Calculated properties

Formula; Case; Functional; Remark; Longitudinal sound velocity v33^D [km/s]
Si-doped wurtzite AlN with Si on 6.25% of cation sites and charge-compensating vacancies on 2.08% of cation sites; (0001) film, -1% epitaxial strain, one Al44Si3N48 SQS supercell; DFT (PBEsol); not checked against measurements; 10.95
wurtzite AlN with Ca on 8.33% of the cation sites and Hf on 8.33% of the cation sites; (0001) film at +3% biaxial strain, one quasi-random Al40Ca4Hf4N48 cell; r2SCAN+rVV10; not checked against measurements; 8.42
wurtzite-structure GaN containing 8.33 at.% calcium and 8.33 at.% zirconium relative to total cations; stress-free, Ga40Ca4Zr4N48 SQS supercell, one configuration; DFT-LDA; not checked against measurements; 7.28
wurtzite-type AlN with gadolinium substituted on 4.17% of the cation sites; stress-free, Al46Gd2N48 SQS supercell, one configuration; DFT (PBEsol); -; 9.99
wurtzite GaN with Ca on 16.7% of the cation sites and Ti on 16.7% of the cation sites; stress-free, one quasi-random Ga32Ca8Ti8N48 cell; r2SCAN meta-GGA; not checked against measurements; 7.05
wurtzite AlN with Y on 8.33% of the cation sites; (0001) film at -1% biaxial strain, one quasi-random Al44Y4N48 cell; DFT (PBEsol); not checked against measurements; 9.95
wurtzite-structure Al0.67Sc0.33N containing 8.33 at.% magnesium and 8.33 at.% hafnium relative to total cations; stress-free, Al24Sc16Hf4Mg4N48 SQS supercell, one configuration; r2SCAN meta-GGA; -; 7.41
wurtzite-type Al0.67Sc0.33N with indium substituted on 12.5% of the cation sites; stress-free, Al26Sc16In6N48 SQS supercell, one configuration; r2SCAN+rVV10; -; 8.00
wurtzite-structure GaN containing 4.17 at.% lithium and 8.33 at.% titanium relative to total cations; stress-free, Ga42Ti4Li2N48 SQS supercell, one configuration; r2SCAN+rVV10; not checked against measurements; 7.90
wurtzite-type GaN with scandium substituted on 41.7% of the cation sites; stress-free, Ga28Sc20N48 SQS supercell, one configuration; r2SCAN+rVV10; not checked against measurements; 6.90
wurtzite-type AlN with boron substituted on 16.7% of the cation sites; (0001) film, +1% epitaxial strain, one Al40B8N48 SQS supercell; DFT (PBEsol); not checked against measurements; 10.86
wurtzite-type Al0.75Sc0.25N with gallium substituted on 16.7% of the cation sites; (0001) film, 0% epitaxial strain, one Al28Sc12Ga8N48 SQS supercell; r2SCAN+rVV10; not checked against measurements; 8.83
wurtzite-type Al0.75Sc0.25N with yttrium substituted on 8.33% of the cation sites; (0001) film, 0% epitaxial strain, one Al32Sc12Y4N48 SQS supercell; DFT (PBEsol); not checked against measurements; 8.38
wurtzite-type GaN with scandium substituted on 8.33% of the cation sites; (0001) film, -1% epitaxial strain, one Ga44Sc4N48 SQS supercell; DFT (PBEsol); not checked against measurements; 7.81
wurtzite-structure AlN containing 16.7 at.% zinc and 16.7 at.% hafnium relative to total cations; (0001) film, -3% epitaxial strain, one Al32Zn8Hf8N48 SQS supercell; DFT-LDA; not checked against measurements; 7.90
wurtzite-structure AlN containing 25 at.% zinc and 25 at.% zirconium relative to total cations; stress-free, Al24Zn12Zr12N48 SQS supercell, one configuration; r2SCAN meta-GGA; -; 7.33
wurtzite-structure Al0.75Sc0.25N containing 8.33 at.% zinc and 8.33 at.% hafnium relative to total cations; stress-free, Al28Sc12Hf4Zn4N48 SQS supercell, one configuration; r2SCAN meta-GGA; -; 7.75
wurtzite AlN with Li on 4.17% of the cation sites and Ti on 8.33% of the cation sites; stress-free, one quasi-random Al42Ti4Li2N48 cell; r2SCAN+rVV10; -; 10.36
Y-doped wurtzite Zn0.67Mg0.33O with Y on 8.33% of cation sites and charge-compensating vacancies on 4.17% of cation sites; stress-free, Zn26Mg16Y4O48 SQS supercell, one configuration; r2SCAN+rVV10; not checked against measurements; 6.42
wurtzite-type AlN with dysprosium substituted on 8.33% of the cation sites; stress-free, Al44Dy4N48 SQS supercell, one configuration; HSE06 hybrid DFT; -; 9.51
wurtzite-type AlN with lanthanum substituted on 33.3% of the cation sites; (0001) film, -1% epitaxial strain, one Al32La16N48 SQS supercell; DFT-LDA; not checked against measurements; 7.09
Zr-doped wurtzite GaN with Zr on 6.25% of cation sites and charge-compensating vacancies on 2.08% of cation sites; stress-free, Ga44Zr3N48 SQS supercell, one configuration; r2SCAN meta-GGA; not checked against measurements; 7.69
wurtzite-structure GaN containing 33.3 at.% calcium and 16.7 at.% tantalum relative to total cations; stress-free, Ga24Ca16Ta8N48 SQS supercell, one configuration; r2SCAN meta-GGA; not checked against measurements; 4.41
Zr-doped wurtzite Al0.75Sc0.25N with Zr on 6.25% of cation sites and charge-compensating vacancies on 2.08% of cation sites; (0001) film, -3% epitaxial strain, one Al32Sc12Zr3N48 SQS supercell; r2SCAN+rVV10; not checked against measurements; 9.05
wurtzite GaN with Sc on 16.7% of the cation sites; stress-free, one quasi-random Ga40Sc8N48 cell; HSE06 hybrid DFT; not checked against measurements; 7.64
wurtzite-structure Al0.75Sc0.25N containing 2.08 at.% magnesium and 2.08 at.% zirconium relative to total cations; stress-free, Al34Sc12ZrMgN48 SQS supercell, one configuration; HSE06 hybrid DFT; -; 9.17
wurtzite-type AlN with boron substituted on 4.17% of the cation sites; (0001) film, +2% epitaxial strain, one Al46B2N48 SQS supercell; r2SCAN+rVV10; not checked against measurements; 10.81
wurtzite GaN with Zn on 4.17% of the cation sites and Ta on 2.08% of the cation sites; stress-free, one quasi-random Ga45Zn2TaN48 cell; r2SCAN+rVV10; not checked against measurements; 7.91
wurtzite-structure AlN containing 16.7 at.% magnesium and 16.7 at.% zirconium relative to total cations; (0001) film, -2% epitaxial strain, one Al32Mg8Zr8N48 SQS supercell; r2SCAN meta-GGA; not checked against measurements; 9.10
wurtzite-structure ZnO containing 25 at.% lithium and 25 at.% aluminum relative to total cations; stress-free, Zn24Li12Al12O48 SQS supercell, one configuration; r2SCAN meta-GGA; not checked against measurements; 6.78
AlN:As (wurtzite, 8.33% of anion sites substituted); Al48N44As4 supercell, zero stress; DFT (PBEsol); -; 10.25
wurtzite Al0.75Sc0.25N with Y on 16.7% of the cation sites; (0001) film at +3% biaxial strain, one quasi-random Al28Sc12Y8N48 cell; r2SCAN meta-GGA; not checked against measurements; 7.85